1. Ca3SeS2 (space group P-3m1, #164), electron transport: HSE06 with spin–orbit coupling maximum power factor per unit relaxation time (PF/τ) at 300 K 11 ×10¹⁰ W/(m K² s), maximum power factor per unit relaxation time (PF/τ) at 600 K 29 ×10¹⁰ W/(m K² s), maximum power factor per unit relaxation time (PF/τ) at 900 K 53 ×10¹⁰ W/(m K² s)
2. GaAl3N4 (space group P-43m), holes: HSE06 with spin–orbit coupling maximum power factor per unit relaxation time (PF/τ) at 300 K 43 ×10¹⁰ W/(m K² s), maximum power factor per unit relaxation time (PF/τ) at 600 K 93 ×10¹⁰ W/(m K² s), maximum power factor per unit relaxation time (PF/τ) at 900 K 130 ×10¹⁰ W/(m K² s)